Crystal; Space group; Case; Functional; Magnetic moment per atom [μB per atom]
HfVS4; P2/c; sheet, 2 layers; PBE+D3(BJ); 0.17